At the r²SCAN level, LiBeP in P4/nmm (at 300 K) shows a median phonon group velocity (heat-carrying modes, minimum-κ direction) of 3.3 km/s and a median τ_ph (heat carriers, lowest-κ direction) of 4.2 ps.